Simulation summary

compound, space group, theory, result, observed
OsReTiV, F-43m, r2SCAN, ρ 13.92 g/cm³; formation energy ΔE_cp relative to the most competing phases 68 meV/atom; cohesive energy per atom 6.81 eV per atom; density of states at the Fermi level 0.20 per eV per atom, -
Ag2Si2Sr, I4/mmm, r2SCAN, ρ 5.91 g/cm³; formation energy ΔE_cp relative to the most competing phases 9 meV/atom; cohesive energy per atom 3.68 eV per atom; density of states at the Fermi level 0.28 per eV per atom, "density 5.94 g/cm³ (ThCr2Si2 type, X-ray density, X-ray diffraction)"
BrCaSb, P4/nmm, r2SCAN+rVV10, ρ 4.90 g/cm³; formation energy ΔE_cp relative to the most competing phases -13 meV/atom; cohesive energy per atom 3.69 eV per atom; density of states at the Fermi level 0.12 per eV per atom, -
BaCO3, P63mc, r2SCAN, ρ 4.33 g/cm³; cohesive energy per atom 6.07 eV per atom, BaCO3 (Pnma): density 4.3 g/cm³ (synthetic)
CsTaTeO6, P312, r2SCAN, ρ 5.41 g/cm³; formation energy ΔE_cp relative to the most competing phases 106 meV/atom; cohesive energy per atom 5.17 eV per atom, -
AlNSc3, Pm-3m, r2SCAN+rVV10, ρ 3.44 g/cm³; formation energy ΔE_cp relative to the most competing phases -80 meV/atom; cohesive energy per atom 5.46 eV per atom; density of states at the Fermi level 0.48 per eV per atom, -
AgGaMg2, Fm-3m, r2SCAN, ρ 5.14 g/cm³; formation energy ΔE_cp relative to the most competing phases 41 meV/atom; cohesive energy per atom 2.43 eV per atom; density of states at the Fermi level 0.30 per eV per atom, -
Ge3MnTe4, P3m1, r2SCAN+rVV10, ρ 6.30 g/cm³; formation energy ΔE_cp relative to the most competing phases 49 meV/atom; cohesive energy per atom 3.35 eV per atom, -